* dimerized Si(100)-(2×1) with one terminal Si-Cl bond per dimer atom, etch step (*Si)2(*SiCl)SiCl + H2O(g) → (*Si)2SiCl(OH) + *SiHCl (H2O breaking the Si-Si dimer bond), simulation cell of 1.18 nm²: r2SCAN+rVV10 (remark: its k-points omit Γ, so the gap may be too wide) calculated gap between the highest occupied and lowest unoccupied levels of the thin slab before reaction, including surface states 1.51 eV, calculated thin-slab band gap including surface states at the transition state 1.46 eV, calculated gap between the highest occupied and lowest unoccupied levels of the thin slab with adsorbed products, including surface states 1.52 eV
* adsorbate-free GaP(110), reaction GaCH3(g) → GaCH3* (adsorption of a growth species), in-plane supercell area of 1.25 nm²: HSE06-D3(BJ)//r2SCAN+rVV10 (remark: its k-points omit Γ, so the gap may be too wide) calculated gap of the thin slab with its surface states (before adsorption) 2.34 eV, highest occupied level of the slab (before adsorption, relative to vacuum) -6.03 eV, lowest unoccupied level of the slab (before adsorption, relative to vacuum) -3.69 eV, calculated gap of the thin slab with its surface states (with the molecule adsorbed) 2.28 eV, highest occupied level of the slab (with the molecule adsorbed, relative to vacuum) -5.67 eV, lowest unoccupied level of the slab (with the molecule adsorbed, relative to vacuum) -3.38 eV
* dimerized Si0.5Ge0.5(100)-(2×1) with all dimer atoms singly capped by hydrogen, etch step (*Ge)2(*GeH)Si(OH) + H2O(g) + H2O(g) → (*Ge)(*GeH)Si(OH)2 + *GeH + H2O(g) (H2O breaking the Si-Ge back bond, with a second H2O as the proton's relay), fourfold-coordinated Si, initially 1.66 Å from O and 2.39/2.39/2.46 Å from its Ge neighbors, 2.39 Å bond dissociates, 1.22 nm² simulation cell: r2SCAN+rVV10 (remark: its k-points omit Γ, so the gap may be too wide; one random arrangement of the alloy) calculated gap between the highest occupied and lowest unoccupied levels of the thin slab before reaction, including surface states 1.64 eV, calculated thin-slab band gap including surface states at the transition state 1.47 eV, calculated E_LUMO − E_HOMO of the reacted thin slab (surface states counted, any gas product removed) 1.74 eV
* hydroxylated α-cristobalite SiO2(101) (4.9 OH/nm², single silanols), etch step (*O)3SiF + PF3(g) → (*O)2SiF2 + *OPF2 (PF3 breaking the Si-O back bond), simulation cell of 1.63 nm²: HSE06-D3(BJ)//r2SCAN+rVV10 calculated gap between the highest occupied and lowest unoccupied levels of the thin slab before reaction, including surface states 7.75 eV, E_HOMO (slab, before reaction, vs. vacuum) -9.15 eV, E_LUMO − E_vac of the slab before reaction -1.40 eV, calculated thin-slab band gap including surface states at the transition state 6.07 eV, calculated gap between the highest occupied and lowest unoccupied levels of the thin slab with adsorbed products, including surface states 6.74 eV
* (111) surface of germanium with every outermost atom terminated by a single hydrogen atom, etch step (*Ge)SiHF2 + H2O(g) → *GeH + SiHF2(OH)(g) (H2O breaking the last Si-Ge back bond), simulation cell of 1.25 nm²: HSE06-D3(BJ)//r2SCAN+rVV10 (remark: its k-points omit Γ, so the gap may be too wide) calculated gap between the highest occupied and lowest unoccupied levels of the thin slab before reaction, including surface states 1.82 eV, E_HOMO (slab, before reaction, vs. vacuum) -5.07 eV, E_LUMO − E_vac of the slab before reaction -3.26 eV, calculated thin-slab band gap including surface states at the transition state 1.78 eV, calculated E_LUMO − E_HOMO of the reacted thin slab (surface states counted, any gas product removed) 1.82 eV, highest occupied energy level of the slab relative to vacuum after the reaction step and removal of any gaseous product -4.87 eV
* β-Si3N4(0001) with 6.0 NH2 and 6.0 NH per nm², reaction N-H* + AlMe2(OiPr) → N-AlMe2* + iPrOH (first ligand exchange), 1.50 nm² cell: HSE06-D3(BJ)//r2SCAN+rVV10 calculated gap between the highest occupied and lowest unoccupied levels of the unreacted thin slab (surface states included) 4.14 eV, pre-reaction HOMO level of the slab relative to E_vac -4.87 eV, vacuum-referenced LUMO level of the slab prior to the reaction -0.73 eV, calculated band gap of the thin slab at the transition state (surface states included) 4.25 eV, calculated electronic gap of the thin slab model with its surface states following the reaction and release of any volatile product 4.12 eV, highest occupied level of the slab relative to the vacuum level after the reaction and removal of any gaseous product -5.02 eV
* H-terminated Si(001)-(2×1) under −1.5% biaxial strain, neutral Sn atom on Si's site, in-plane supercell area of 2.29 nm²: HSE06-D3(BJ)//r2SCAN+rVV10 (remark: its k-points omit Γ, so the gap may be too wide) calculated gap of the thin slab with its surface states (with Sn in the top atomic layer) 1.71 eV, highest occupied level of the slab (with Sn in the top atomic layer, relative to vacuum) -5.22 eV, lowest unoccupied level of the slab (with Sn in the top atomic layer, relative to vacuum) -3.51 eV, calculated gap of the thin slab with its surface states (with Sn in the second atomic layer) 1.71 eV, highest occupied level of the slab (with Sn in the second atomic layer, relative to vacuum) -5.21 eV, lowest unoccupied level of the slab (with Sn in the second atomic layer, relative to vacuum) -3.50 eV
* AlN (10-10) facet with one Al–NH2 bond per top Al and one N–H bond per top N, reaction N-H* + GaMe3 → N-GaMe2* + CH4 (first ligand exchange), in-plane supercell area of 0.93 nm²: r2SCAN+rVV10 calculated gap between the highest occupied and lowest unoccupied levels of the unreacted thin slab (surface states included) 4.14 eV, calculated band gap of the thin slab at the transition state (surface states included) 3.28 eV, calculated electronic gap of the thin slab model with its surface states following the reaction and release of any volatile product 4.11 eV
* fluorinated wurtzite ZnO(0001), with 5.6 bridging F per nm², etch step *ZnF + HF(g) → *ZnF-F + H (on 1 O) (HF splitting its H-F bond), starting coordination of one O at the site: 4 Zn at 1.93, 1.93, 1.93, 1.98 Å, A_cell = 1.08 nm²: HSE06-D3(BJ)//r2SCAN+rVV10 (remark: the polar slab has an unscreened field) calculated gap between the highest occupied and lowest unoccupied levels of the thin slab before reaction, including surface states 2.91 eV, E_HOMO (slab, before reaction, vs. vacuum) -7.64 eV, E_LUMO − E_vac of the slab before reaction -4.73 eV, calculated thin-slab band gap including surface states at the transition state 2.93 eV, calculated gap between the highest occupied and lowest unoccupied levels of the thin slab with adsorbed products, including surface states 2.93 eV
* otherwise H-covered 4H-SiC(000-1), reaction H(g) + SiH3* → SiH2* + H2(g) (abstraction by a radical) at a surface C atom, a neighbouring C bears H, 0.98 nm² cell: HSE06-D3(BJ)//r2SCAN+rVV10 (remark: its k-points omit Γ, so the gap may be too wide; the saddle may be that of another motion) calculated band gap of the thin slab at the transition state (surface states included) 3.00 eV
* H-covered Si(001)-2×1, neutral N atom on Si's site, 2.36 nm² cell: HSE06-D3(BJ)//r2SCAN+rVV10 (remark: includes a rearrangement of the surface; its electronic state is in doubt; its k-points omit Γ, so the gap may be too wide) calculated gap of the thin slab with its surface states (with N in the top atomic layer) 0.37 eV, highest occupied level of the slab (with N in the top atomic layer, relative to vacuum) -3.78 eV, lowest unoccupied level of the slab (with N in the top atomic layer, relative to vacuum) -3.41 eV
* a-Si2N2O with coverages of 1.7 nm⁻² for NH2, 3.4 nm⁻² for OH and 3.4 nm⁻² for NH, etch step (*NH)(*O)SiF2 + HF(g) → (*O)SiF3···*NH2 (HF adding across the Si-N back bond; once the site has reacted with 1 HF), Si–F = 1.58/1.60 Å, Si–O = 1.62 Å and Si–N = 1.68 Å at the reacting Si before the step, 1.18 nm² supercell: HSE06-D3(BJ)//r2SCAN+rVV10 (remark: one patch of a glass that a learned potential made; one site of one small amorphous model; the surface is metastable, as it has a lower form) calculated gap between the highest occupied and lowest unoccupied levels of the thin slab before reaction, including surface states 5.14 eV, E_HOMO (slab, before reaction, vs. vacuum) -6.16 eV, E_LUMO − E_vac of the slab before reaction -1.03 eV, calculated thin-slab band gap including surface states at the transition state 5.28 eV